Compound  Symmetry  System  Method  Remark  Result
wurtzite InN  P63mc  Ti on In's site, charge +1, no free-carrier scattering, averaged over directions  PBEsol (partly with r2SCAN force constants) + T-matrix and Boltzmann transport  the same calculation in r2SCAN missed its lab check on dopants that give free carriers; the defect's scattering is probably a little low; from a small supercell, whose images affect the defect strongly; the host's gap nearly or wholly closes in this functional  defect concentration for a 10% reduction in lattice thermal conductivity at 300 K 8e+18 cm⁻³; defect concentration for a 50% reduction in lattice thermal conductivity at 300 K 1.6e+20 cm⁻³
an As dangling bond (backed by one As, one Ga and one In) near the interface of Al2O3 on As-terminated In0.5Ga0.5As(001)  -  1.3 Å into the In0.5Ga0.5As from interface 1, the upper As-terminated (001) face of In0.5Ga0.5As against Al2O3, total charge 0, reaction: As-H → bare As + H on a nearby anion  HSE  one path at one site in one model; not checked against measurements  energy barrier from the initial state to the transition state 1.87 eV
V_O–2H complex near the Al2O3/GaN(0001) interface  -  4.8 Å into the amorphous Al2O3 from interface 1, the Ga face, (0001), of GaN against Al2O3  HSE  one site in one model; a lower state of another sort isn't counted; a lower structure may be missing; includes a wider rearrangement of the stack; not checked against measurements  binding energy (positive if bound) relative to 2 separate atoms of interstitial H 5.1 Å into the amorphous Al2O3 (Fermi level at mid-gap of GaN) -0.89 eV
the reaction SiCH2CHCH2* → CH2CHCH2* + Si* on Co/Si-terminated CoSi2(110)  -  -  harmonic transition-state theory on RPBE//rev-vdW-DF2  -  log10(kf/s⁻¹) at 200 °C 1.7; log10(kf/s⁻¹) at 300 °C 3.6; log10(kf/s⁻¹) at 400 °C 4.9; base-10 logarithm of the per-site reverse rate constant in s⁻¹ at 300 °C and unit coverages 6.5
amorphous Ga-Zn oxide (Ga:Zn = 2:1)  -  Zn atom (bonded to 4 O; 3.57 Å from the defect) at interstitial H (charge +1; as a hydroxyl; nearest metals Ga at 2.4 Å, Zn at 2.4 Å, Ga at 2.6 Å, Ga at 3.1 Å and Ga at 3.3 Å)  r²SCAN  not checked against measurements; a learned potential made the glass; without the cell's charged background, about 0.2 eV higher per unit of positive charge; with the core hole its sign may differ  Zn 1s XPS binding energy shift (initial-state approximation) referenced to the mean of all Zn sites in the defect-free film -0.01 eV; Zn 1s BE shift (initial state only, same atom, defective minus pristine) 0.20 eV
organosilicate glass (SiCOH) with one methyl group to each Si (modelled as Si22C22O33H66)  -  reaction Si-O + H2S → Si-SH + H-O of one molecule with one Si-O bond, at the bond with the lowest transition state found  r2SCAN+rVV10  barely checked against measurements; the glass is a bond-switching model; probably about 0.2 eV too low, to judge by coupled cluster on molecules  transition-state energy above the molecule's lowest state beside the bond 1.75 eV
amorphous mixed oxide of indium, gallium and zinc in the atomic proportions 1:2:1  -  O atom (neighbours Ga at 1.92 Å (which has 4 O), Ga at 1.94 Å (4 O), In at 2.34 Å (5 O), In at 2.38 Å (6 O); 3.14 Å from the defect) at an O vacancy with two H 2.4 and 2.7 Å away (charge +1; as H2; the missing O was bonded to 1 In, 1 Ga and 1 Zn; the metals nearest to the vacant site are Ga at 2.0 Å, Zn at 2.0 Å, In at 2.9 Å, Ga at 3.1 Å and Ga at 3.2 Å)  LAK on r2SCAN geometries  not checked against measurements; a learned potential made the glass; this form is never the stable one in HSE06  ¹⁷O isotropic hyperfine coupling constant -31.6 MHz; smallest-magnitude ¹⁷O A-tensor principal component -22.4 MHz; oxygen-17 principal hyperfine parameter A of intermediate magnitude -22.6 MHz; ¹⁷O hyperfine tensor eigenvalue of greatest magnitude -49.7 MHz
clean (100) surface of germanium with p(2×2) ordering of buckled dimers  -  N atom (in C8H24N4Ta; bonded to 2 C and Ta; N-C 1.45 to 1.46 Å, N-Ta 1.96 Å; one of 2 alike) of the adsorbed product of the step Ta(NMe2)5 → Ta(NMe2)4* + NMe2*, coverage 0.78 per nm²  r2SCAN+rVV10  the product may have lower forms  perpendicular height above the outermost heavy atom of the adsorbate-free substrate 2.7 Å